First-principles data

* Sn2BiSb3Te8 [Pm], sheet, 1L: r2SCAN+rVV10 electron effective mass 0.12 m_e
* In4TeSe2S [Pm], sheet, 2-layer: PBEsol+D3(BJ) electron effective mass 0.17 m_e
* Sn3GeSe8 [P-3m1], sheet, 1L: DFT-LDA electron effective mass 0.34 m_e
* ZrPtS2Se2 [Pm]: r2SCAN meta-GGA (remark: doubtful) electron effective mass 0.49 m_e
* W2MoS3Se3 [Cm], sheet, 1L: rev-vdW-DF2 electron effective mass 0.45 m_e
* Hf3N4 [Fd-3m]: DFT (PBE) electron effective mass 0.27 m_e
* Ag10P2S8ICl3 [Cm]: DFT (PBE) electron effective mass 0.22 m_e
* PbSe [Cmcm]: optB88-vdW (remark: doubtful) electron effective mass 0.14 m_e [measured: PbSe (NaCl type, Fm-3m): electron mass = 0.3 m_e (300 K, density-of-states)]